Calculated properties

Task: estimate the DFT-r2SCAN result for a (100)-oriented Sc2Hf3Ge4 surface (space group Pnma).
Answer: electron work function 3.66 eV

Task: estimate the DFT-r2SCAN result for Y4Ni2GaGe4 (space group C2/m).
Answer: width of the photon-energy range with indefinite permittivity 0.00 eV, chroma C* 4, L* value 77, a* value -1, CIE b* 4 and smallest principal value of ħω_p 2.07 eV

Q: What does r2SCAN+rVV10 give for the (001) surface of Pd5Te (space group C2/m)?
A: The specific surface energy is 1.48 J m⁻².

Q: What does HSEsol give for BaCdSbF (space group P4/nmm)?
A: The magnetic moment per atom is 0.00 μ_B/atom.

Task: estimate the r2SCAN+rVV10 result for a (201)-oriented Cu3Ga3Te4Se2 surface (space group C2).
Answer: specific surface energy 0.57 J m⁻²

Task: estimate the r2SCAN+rVV10 result for MgGa2SnN4 (space group I-42m).
Answer: density ρ 5.63 g/cm³, energy above the convex hull of competing phases 44 meV atom⁻¹ and cohesive energy of the solid 4.41 eV per atom

Q: What does DD-r2SCANH give for perovskite KMgH3?
A: The lowest direct band-to-band transition energy minus band gap in DD-r2SCANH is 2.36 eV.

Q: What does Boltzmann equation in r2SCAN give for AgZn2InTe4 (space group I-42m)?
A: The wave-like tunneling fraction of the lattice thermal conductivity at 300 K from the Boltzmann transport equation with r2SCAN is 2.26 %, the κph anisotropy ratio (max/min, 300 K, r2SCAN-BTE) is 1.07, the lattice contribution to the thermal conductivity along the least conducting axis at 300 K, calculated by solving the BTE with the r²SCAN functional is 3.63 W/mK, the mean phonon Γ/ω at 300 K (r2SCAN BTE) is 1.68 % and the directionally averaged lattice contribution to the thermal conductivity at 300 K (DFT, r2SCAN) is 3.79 W/mK.